DFT results

* Ba2SnSbN (space group R3m): HSE06 calculated smallest direct band-gap energy Eg,dir 1.82 eV